Simulation summary

NbMo₃Se₆Te₂ in P3m1, neutral antisite molybdenum on the selenium sublattice (site 4 of 6), 36 atoms per supercell, pure elements as reference | r2SCAN+rVV10 (remark: doubtful: the cells may differ in a second way, such as a distortion that only some of them made, so their differences needn't come from the stated change) | energy of formation 3.8 eV
Sc5Fe2Cu in Fmmm, neutral Sc-on-Cu antisite, 32-atom cell, from the pure elements | vdW-DF-C09 (remark: doubtful: it includes the strain energy of another functional's geometry) | energy of formation 1.9 eV
SnSSe in P3m1, neutral antisite sulfur on the tin sublattice (site 3 of 4), 36 atoms per supercell, pure elements as reference | HSE06+D3(BJ) (remark: doubtful: it includes the strain energy of another functional's geometry) | energy of formation 2.8 eV
AuCu₅Sn₄ in P1, neutral tin vacancy defect (site 2 of 4), 30 atoms per supercell, pure elements as reference | HSE06 hybrid DFT (remark: doubtful: it includes the strain energy of another functional's geometry) | energy of formation -0.2 eV
Zn₂Si₃O₈ in C2/m, neutral zinc vacancy defect, 26 atoms per supercell, pure elements as reference | SevenNet-l3i5 (machine-learned potential) | energy of formation 4.3 eV
V15Ru in Pm-3m, neutral V vacancy (site 4 of 4), 32-atom cell, Ru-rich | DFT (PBEsol) | energy of formation 2.7 eV
Ag₂Cu₇ in C2/m, neutral copper vacancy defect (next to 3 Ag and 9 Cu), in the silver-rich limit, using a cell of 27 atoms | r2SCAN+rVV10 | energy of formation 1.2 eV
Cs₂AuAs in Cmcm, neutral gold vacancy defect, 32 atoms per supercell, pure elements as reference | DFT (PBEsol) | energy of formation 1.5 eV
CsLiCd3O4 in Cm, neutral O vacancy (site 3 of 4), 27-atom cell, from the pure elements | HSE06 hybrid DFT (remark: doubtful: it includes the strain energy of another functional's geometry) | energy of formation 3.0 eV
InAlPAs in R3m, neutral antisite aluminum on the arsenic sublattice (next to 3 Al and 1 In), 32 atoms per supercell, pure elements as reference | DFT (PBEsol) (remark: doubtful) | energy of formation 3.0 eV
LaV₂Si₂C in P4/mmm, neutral vanadium vacancy defect, 24 atoms per supercell, pure elements as reference | MS1 (remark: doubtful: it includes the strain energy of another functional's geometry) | energy of formation 3.5 eV
Ni₂Al₉ in P2₁/c, neutral aluminum vacancy defect (site 5 of 5), in the aluminum-rich limit, using a cell of 44 atoms | DFT-LDA (remark: doubtful: it includes the strain energy of another functional's geometry) | energy of formation 1.2 eV
ReSSe in I-4m2, neutral antisite sulfur on the selenium sublattice, 24 atoms per supercell, pure elements as reference | r2SCAN meta-GGA | energy of formation -0.1 eV
CdSn₃O₄ in P2₁/m, neutral antisite tin on the cadmium sublattice, 32 atoms per supercell, pure elements as reference | DFT-LDA (remark: doubtful: it includes the strain energy of another functional's geometry) | energy of formation -1.5 eV
In₂Ga₄PAs₅ in Cm, neutral gallium vacancy defect (site 3 of 4), 36 atoms per supercell, pure elements as reference | DFT (PBEsol) | energy of formation 3.4 eV
YSc₄AlN₆ in Pm, neutral antisite aluminum on the scandium sublattice (site 2 of 4), 24 atoms per supercell, pure elements as reference | HSE06 hybrid DFT (remark: doubtful: it includes the strain energy of another functional's geometry) | energy of formation 2.2 eV
Cd3AsI3 in Pm, neutral He interstitial, 28-atom cell, from the pure elements | r2SCAN meta-GGA | energy of formation 0.1 eV
YRhAu₂ in P4/mmm, neutral interstitial boron atom, 32 atoms per supercell, pure elements as reference | HSE06 hybrid DFT (remark: doubtful: it includes the strain energy of another functional's geometry) | energy of formation 1.2 eV
Mg₂AuIn in P4/mmm, neutral magnesium vacancy defect, 32 atoms per supercell, pure elements as reference | r2SCAN meta-GGA | energy of formation 1.1 eV
Al3B2N5 in R3m, neutral N vacancy (site 2 of 5), 40-atom cell, from the pure elements | HSE06 hybrid DFT (remark: doubtful: it includes the strain energy of another functional's geometry) | energy of formation 4.6 eV
InAl₃As₄ in I2₁2₁2₁, neutral arsenic vacancy defect (next to 3 Al and 1 In), 32 atoms per supercell, pure elements as reference | r2SCAN meta-GGA | energy of formation 3.8 eV
NiCu₁₁Sn₄ in Pmm2, neutral interstitial carbon atom, 32 atoms per supercell, pure elements as reference | DFT (PBEsol) (remark: doubtful) | energy of formation 2.9 eV
HfTa₃C₄ in Cmmm, neutral tantalum vacancy defect (site 1 of 2), 32 atoms per supercell, pure elements as reference | DFT (PBEsol) | energy of formation 5.1 eV
NiAl12 in Im-3, neutral Al-on-Ni antisite, 52-atom cell, Ni-rich | BEEF-vdW | energy of formation 1.6 eV